Simulation summary

DFT-PBE gives YCoB4 (Pbam, #55) an a-axis lattice constant of 5.892 Å, a b of 11.41 Å and a length of lattice vector c of 3.379 Å.
DFT-PBE predicts that a two-dimensional structure of TiSnSe4 (in-plane strain: +1.2%, biaxial) (remark: doubtful) has an electronic DOS in a window of about ±0.2 eV centered on the Fermi energy of 0.227 states/eV per atom.
GFN1-xTB (tight binding) predicts that Ga7PAs6 (R3m) (-3.6% biaxial strain in the (0001) plane) has a ΔE vs. the undeformed cell of 26.22 meV/atom and an average in-plane normal stress (+ tensile, − compressive) of -5.231 GPa.
DFT-PBEsol gives TiYAl2O6 (P4/mmm, #123) an electronic DOS in a window of about ±0.2 eV centered on the Fermi energy of 0.286 states/eV per atom, a spin polarization near the Fermi level of 99.84 % and a largest on-site spin moment of 0.882 μ_B.